Computed values

| Crystal | Space group | System | Method | Result | experiment |
|---|---|---|---|---|---|
| MnCo3B4 | P21/m, monoclinic | - | DFT-r2SCAN | shear elastic modulus 157 GPa; Young's modulus 398 GPa | - |
| vanadium aluminum carbide MAX phase | P63/mmc, hexagonal | - | DFT-r2SCAN | bulk modulus B_0 186 GPa | bulk modulus 201 GPa (MAX phase) |
| NdP3O9·3H2O | P-6 | - | DFT-r2SCAN | E_form -2.03 eV atom⁻¹ | - |
| IrPt2 | P-3m1 | - | DFT-r2SCAN | V/N 14.9 Å^3/atom | - |
| Li5Sn2Bi | I4/mmm, tetragonal | - | r2SCAN+rVV10 | bulk modulus B_0 36 GPa | - |
| Tl3SbO4 | P63, hexagonal | neutral O vacancy | r2SCAN+rVV10 | vacancy-induced change in total magnetic moment 0.00 Bohr magnetons | - |
| CaZn2F6 | P-31m, trigonal | - | DFT-r2SCAN | V/N 12.9 Å^3/atom | - |
| Ti6C5 | C2/m, monoclinic | - | DFT-r2SCAN | ρ_calc 4.72 g cm⁻³; decomposition energy (negative if stable) -23 meV atom⁻¹; cohesive energy 7.00 eV atom⁻¹; electronic DOS g(E_F) 0.27 per eV per atom | - |
| TlThF5 | P21/c, monoclinic | - | DFT-HSE06 | theoretical smallest valence-to-conduction band separation at the same k-point 5.91 eV; theoretical band gap with SOC 5.61 eV | - |
| Pt3Ge2 | Cmcm | - | DFT-PBEsol | shear elastic modulus 54 GPa; Young's modulus 149 GPa | - |
| CaPd3Au2 | P6/mmm, hexagonal | (11-21) slab | RPA, on RPBE's structures | hydrogen adsorption energy in the random phase approximation -0.54 eV | - |
| LaPO | P21/m, monoclinic | - | DFT-r2SCAN | ρ_calc 4.91 g cm⁻³; decomposition energy (negative if stable) 47 meV atom⁻¹; cohesive energy 5.90 eV atom⁻¹ | - |
| lead(II) sulfide | Cmcm, orthorhombic | - | r2SCAN+rVV10 | net magnetization 0.00 μ_B/atom | - |
| Ag8In3 | P21/m | - | DFT-r2SCAN | shear elastic modulus 26 GPa; Young's modulus 70 GPa | - |
| MnTi2O4 | I41/a, tetragonal | (001) slab | r2SCAN+U+rVV10 | surface energy 1.43 J m-2 | - |
| Ba3Mg2Bi4 | C2/m, monoclinic | (001) slab | r2SCAN+rVV10 | surface energy 0.63 J m-2 | - |